With r2SCAN on HSE06 geometries, we obtain for Se on Si's site next to a vacancy of Si in diamond cubic Si (space group Fd-3m) (charge +1, spin 1/2, about Cs symmetry, nucleus: Si with 4 Si at 2.34 to 2.38 Å, 5.92 Å from the atom with the most spin, mean of 2 alike) (remark: the isotropic part lacks core polarization) an isotropic hyperfine interaction with the ²⁹Si nucleus of -20.5 MHz and an anisotropic part b of the silicon-29 hyperfine interaction (where A∥ = a + 2b) of -3.43 MHz.